Calculated properties

gas-phase dissociation TiH(iPr)3⁻ → Ti(iPr)3⁻ (rearranged) + H / ωB97M-V//ωB97X-D3(BJ) (remark: not checked against measurements) / E_diss at 0 K: 3.31 eV
dissociation of adsorbed MoO2I2 into adsorbed MoO2I and I on CH3-precovered Mo(110) (7.1 CH3 per nm²), slab cell with a surface area of 1.12 nm² / r2SCAN+rVV10//rev-vdW-DF2 (remark: the same calculation in rev-vdW-DF2 missed its lab check on clean surfaces' barriers; the barrier may be too high, as the path starts above the reactants' lowest state; the saddle has no imaginary mode on a rigid slab; DFT didn't follow the whole path) / activation energy (Ea) relative to the adsorbed reactant state: 0.98 eV / Ea,app (from the gas-phase reactant): -2.99 eV / coverage-induced shift of the transition-state energy from its clean-surface value, both relative to the gas phase: 3.63 eV
aluminum nitride, As replacing Al (As_Al), N↑ − N↓ equivalent to 0 μB at q = +2 and 1 μB at q = +1 / DD-r2SCAN (remark: one charge is never the lowest (negative U); such values missed their lab check) / ΔE_rel at q = +2, initial geometry q = +1: 1.84 eV / Huang–Rhys factor S for relaxation in charge state +2 from the geometry of charge state +1: 22 / ħω_eff, charge state q = +2, along the +2/+1 configuration coordinate: 80 meV / ΔE_rel at q = +1, initial geometry q = +2: 1.44 eV / Huang–Rhys factor S for relaxation in charge state +1 from the geometry of charge state +2: 24 / ħω_eff, charge state q = +1, along the +2/+1 configuration coordinate: 56 meV
amorphous indium gallium zinc oxide with an atomic ratio of In:Ga:Zn = 5:1:3, O atom (bonded to 2 In and 2 Zn; 2.87 Å from the defect) at an O vacancy (charge +2; the missing O was bonded to 3 In and 1 Zn; nearest metals Zn at 2.2 Å, In at 2.4 Å, In at 2.5 Å, In at 2.6 Å and In at 3.0 Å) / HSE06 on r2SCAN geometries (remark: such values missed their lab check; a learned potential made the glass; the sign means little, as η is near 1) / ¹⁷O quadrupole coupling C_Q (eQV_zz/h): 2.31 MHz
unsupported (111) nanosheet comprising 5 cationic layers of c-ZrO2 (Fm-3m), H2O coverage of 2 per 45 Å² on each side / one-shot HSE06 on r2SCAN+rVV10 orbitals and geometries (remark: not checked against measurements; the film left that phase as it relaxed, and what it became depends on the search; sensitive to the arrangement of H; the k-mesh can miss a band edge) / mean ionization potential (IP) of the top and bottom surfaces: 7.71 eV / mean electron affinity of the two faces: 1.72 eV
the gas-phase ligand exchange AlF3 + BBr3 → AlBrF2 + BBr2F / transition-state theory with Eckart tunneling on ωB97M-V//ωB97X-D3(BJ) (remark: not checked against measurements; in ωB97M-V at 300 °C it's limited by collisions, so only an upper bound; overstated, as the saddle lies below the reactants) / log10 of the per-collision reaction probability at 100 °C in the high-pressure limit: 0.0 / log10 of the per-collision reaction probability at 200 °C in the high-pressure limit: 0.0 / log10 of the per-collision reaction probability at 300 °C in the high-pressure limit: 0.0 / log10 of the per-collision reaction probability at 400 °C in the high-pressure limit: -0.1
nickel, vacancy-assisted diffusion of substitutional Pd on Ni sites, path: the lowest for long-range travel / RPBE / migration energy ΔEm: 1.02 eV
amorphous phase of Si2N2O, reaction Si-O + H2S → Si-SH + H-O of one molecule with one Si-O bond, single typical site: bond length 1.61 Å, Si under attack with 1 O and 3 N neighbors, departing O with 2 Si neighbors and a bond angle of 163° / r2SCAN on r2SCAN+rVV10 geometries (remark: barely checked against measurements; a learned potential made the glass; other bonds change too; probably about 0.2 eV too low, to judge by coupled cluster on molecules; the highest of 2 saddles; a higher saddle may lie on the way) / TS energy (relative to the isolated molecule and bare glass): 3.86 eV
the product complex of the gas-phase protolysis Rh(MeCp)(chd) + PH3 → Rh(PH2)(chd) + MeCpH, singlet; MeCpH: 1-methylcyclopentadiene, chd: 1,3-cyclohexadiene / ωB97X-D3(BJ) / interatomic distance R(Rh-C) for the bond cleaved during the reaction: 2.15 angstrom / Rh-C Mayer bond order (bond broken by the reaction): 2.03 / interatomic distance R(H-P) for the bond cleaved during the reaction: 2.49 angstrom / H-P Mayer bond order (bond broken by the reaction): 0.00 / separation of the rhodium and phosphorus atoms between which the reaction forms a bond: 2.40 angstrom / Rh-P Mayer bond order (bond formed by the reaction): 0.81
gas-phase dissociation RhCp(vtms)(CO)⁻ → RhCp(CO)⁻ + SiMe3(vinyl), vtms: vinyltrimethylsilane / ωB97M-V//ωB97X-D3(BJ) (remark: not checked against measurements) / E_diss at 0 K: 0.86 eV
zinc oxide, vacant Zn site complexed with F replacing O (Va_Zn–F_O), N↑ − N↓ equivalent to 1 μB at q = 0 and 0 μB at q = -1 / HISS + one-dimensional multiphonon theory with HSE06 coupling (remark: from an extrapolated curve; near or past the s-wave limit, so it only shows fast capture; such values missed their lab check badly, and real capture can be far faster) / direct nonradiative multiphonon hole capture cross section at T = 300 K, initial charge state -1: 3.8e-13 cm²
amorphous indium gallium zinc oxide with an atomic ratio of In:Ga:Zn = 1:4:1, O atom (bonded to 1 In and 2 Ga; 2.90 Å from the defect) at interstitial H (charge +1; as a hydroxyl; nearest metals Zn at 2.4 Å, Ga at 2.6 Å, In at 2.7 Å, Ga at 2.9 Å and Ga at 3.3 Å) / r2SCAN (remark: not checked against measurements; a learned potential made the glass; without the cell's charged background, about 0.2 eV higher per unit of positive charge; with the core hole its sign may differ) / ΔEB(O 1s, initial state) with respect to the pristine-film O average: -0.39 eV / ΔEB(O 1s, initial state) with respect to the same site in the defect-free cell: 0.03 eV